{"formula": "clean Si(111)-2×2 with adatoms", "case": "band of the Si-Si stretch of SiH3 bonded to Si (mixed with the motion of the slab's own bonds; 2 modes per cell) at the reacting site after the step Si2H6(g) → SiH3* + SiH3* (at an adatom and the nearest rest atom (bare Si and bare Si)), 1.5 nm² cell", "xc": "r²SCAN+rVV10", "remark": "the product may have lower forms; less sure, as it couples to atoms that were held", "share of the named motion in the band [%]": 71}
{"formula": "hydroxylated monoclinic HfO2(-111), with 2.3 terminal OH and 2.3 bridging OH per nm²", "case": "band of the bend of OH bonded to two Hf (mixed with the Hf-O stretch of OH bonded to two Hf; the 4th highest in wavenumber of 5 such; one mode per cell) at the reacting site after the step O-H* + HfBr4 → O-HfBr3* + HBr, 1.3 nm² cell", "xc": "r²SCAN+rVV10", "remark": "the product may have lower forms; less sure, as it couples to atoms that were held", "share of the named motion in the band [%]": 53}
{"formula": "alpha-cristobalite SiO2 (101) surface carrying 4.9 × 10¹⁴ single silanols/cm²", "case": "band of the rock of NH2 bonded to Hf (one mode per cell) at the reacting site after the step O-HfCl3* + NH3 → O-HfCl2(NH2)* + HCl (earlier: HfCl4 binds at O-H and loses Cl as HCl), 1.6 nm² cell", "xc": "r²SCAN+rVV10", "remark": "the product may have lower forms", "share of the named motion in the band [%]": 75}
{"formula": "hydroxylated α-Al2O3(0001) surface with 15.3 bridging OH groups per nm²", "case": "band of the antisymmetric Hf-Cl stretch of Cl bonded to Hf (one mode per cell) at the reacting site before the step O-H* + O-HfCl3* → (O)2HfCl2* + HCl (earlier: HfCl4 binds at O-H and loses Cl as HCl), 1.4 nm² cell", "xc": "r²SCAN+rVV10", "remark": "less sure, as it couples to atoms that were held", "share of the named motion in the band [%]": 77}